DFT results

When a surface Ti atom (bonded to H and 5 N, and to Si of the adsorbate; 0.1 Å below the adsorbate-free surface's top heavy atom) beside the adsorbed product of the step SiH4 → SiH3* + H* on bare TiN(100) (coverage 0.86 per nm²) is calculated with r²SCAN ΔSCF on r²SCAN+rVV10 geometries (remark: its lab check passed, but had no case like this; the program warned about the relaxation's electronic state; the product may have lower forms), the Ti 2p3/2 BE shift from the substrate signal is 0.15 eV, the initial-state contribution to the Ti 2p3/2 core-level shift relative to the substrate peak is 0.24 eV and the Ti 2p3/2 core-level shift from the substrate line (final-state part only) is -0.09 eV.
We ran r²SCAN ΔSCF on r²SCAN+rVV10 geometries on a surface Ti atom (bonded to 6 O; 1.5 Å below the adsorbate-free surface's top heavy atom) beside intact adsorbed Si(nPr)Cl3 on anatase TiO₂(001) hydroxylated to 4.7 terminal OH groups/nm² (coverage 0.78 × 10¹⁴ cm⁻²) (remark: its lab check passed, but had no case like this; the real surface's full reconstruction is left out; less sure, as electrons probably drifted into a level that the hole pulls down; less sure for a transition metal in a compound) and found that its Ti 2p3/2 BE shift from the substrate signal is -0.17 eV and its Ti 2p3/2 core-level shift from the substrate line (final-state part only) is 0.24 eV.